First-principles data

We ran PBEsol+SOC on Nb3VAu4 (I4/mmm) (remark: doubtful: it includes the strain energy of another functional's geometry) and found that its formation energy referenced to the P4/mmm phases of NbAu and VAu is 19.56 meV atom⁻¹.